| crystal | method | remark | result |
|---|---|---|---|
| P41212 Ti5Si4(001) on P-421m BaS3(001) | r²SCAN+rVV10 with HSE06 band edges | this method failed a lab check: a barrier's change between two metals on one substrate | n-type SBH 0.93 eV; p-type SBH 1.52 eV |
| 2H delafossite AgAlO2(10-10)/B1 MgO(100) | r²SCAN+rVV10 | - | ideal work of separation (W_sep) 0.71 J/m2; d_min (film–substrate) 2.22 Å; dipole potential step across the interface 0.01 eV |